DFT results

When an O atom (bonded to 2 Ga and 1 Zn; 3.15 Å from the defect) at an O vacancy (charge 0; the missing O was bonded to 1 In and 2 Zn; nearest metals Zn at 1.7 Å, Zn at 1.7 Å, In at 2.5 Å, Ga at 3.6 Å and Zn at 3.6 Å) in amorphous InGaZnO4 (cooled at 270 K/ps) is calculated with LAK on r2SCAN geometries (remark: such values missed their lab check; a learned potential made the glass), the NQCC C_Q for ¹⁷O is 4.64 MHz.